* K2N2Cl (C2/m), +1.5% uniaxial strain along [100]: v2-sregTM N(E) within ~0.2 eV of EF 0.533 states/eV per atom
* BIn₃N₂P₂ (P3m1), under an applied pressure of 6 GPa: r²SCAN N(E) within ~0.2 eV of EF 0.079 states/eV per atom